First-principles data

Ga2Al3N4As (space group Imm2) by PBEsol => ΔE_f -0.74 eV per atom
MnRuO₄ (space group #65) by PBEsol (remark: doubtful) => ΔE_f -1.45 eV per atom
ordered In₀.₅Ga₀.₂₅Al₀.₂₅Sb (space group #6) by LDA (remark: doubtful: it includes the strain energy of another functional's geometry) => ΔE_f -0.13 eV per atom
anatase hafnia by MS2 => ΔE_f -3.49 eV per atom [expt.: HfO2 (phase not stated): formation enthalpy = -1120 kJ/mol, or -3.87 eV/atom (298 K)]